DFT results

Q: What does r2SCAN+rVV10 give for InF (No. 129)?
A: The E<sub>exfol</sub> is 28.9 meV Å⁻², the exfoliation energy is 109 meV atom⁻¹, the single-layer ionisation potential is 5.41 eV and the single-layer electron affinity is 2.93 eV.